[r2SCAN+rVV10 with HSE06 band edges] BaSiO3(001) deposited on PrAlO3(10-11) (remark: 4f levels left out): valence offset (film less substrate) = 0.405 eV, conduction offset (film less substrate) = 1.42 eV